{"formula": "Al2PAs", "sg": "R3m", "xc": "PBEsol", "frequency of the lowest Γ-point optical mode (negative values denote imaginary frequencies) [cm-1]": 85.29}
{"formula": "orthorhombic ordered Zr0.25Ti0.75O2", "sg": "Cmmm, no. 65", "case": "(010)-plane biaxial strain: -2.4%, cell clamped out of plane", "xc": "PBE", "remark": "doubtful", "conduction-band effective mass [m0]": 0.97}
{"formula": "cubic AlTiBi2O6", "sg": "Fm-3m, no. 225", "xc": "PBEsol", "remark": "doubtful", "DOS near EF (about ±0.2 eV) [states/eV per atom]": 0.317}
{"formula": "trigonal S", "sg": "P3221, no. 154", "case": "ε_biax = +1.5% in the (0001) plane", "xc": "r²SCAN+D4", "conduction-band effective mass [m0]": 0.70}
{"formula": "orthorhombic ordered Zr0.5Ti0.5Si2", "sg": "Pmmn, no. 59", "case": "(010)-plane biaxial strain: +3%, cell clamped out of plane", "xc": "PBE", "DOS near EF (about ±0.4 eV) [states/eV per atom]": 0.302, "strain energy Es [meV/atom]": 23.34, "mean in-plane normal stress in the tension-positive convention [GPa]": 7.465}
{"formula": "NaHMn2O5", "sg": "Cm", "xc": "PBE", "remark": "not the ground state", "mean first-shell distance at the Mn site [Å]": 1.919}
{"formula": "Y2OSe2", "case": "ultrathin sheet, at the lattice parameters of Bi2OSe2", "xc": "r2SCAN", "E_vac − E_CBM [eV]": 4.15}
{"formula": "tetragonal BaNa4N2", "sg": "I41/amd, no. 141", "case": "under 2 GPa", "xc": "PBE", "dilatation ΔV/V [%]": -5.487}